Q: What does DFT-r2SCAN give for Ca2SiS4 (P21)?
A: The electron effective mass along a direction 5° from [001] is 0.42 m₀, the electron effective mass at 5° from the normal to the bc plane is 1.0 m₀ and the m_e* along b is 1.4 m₀.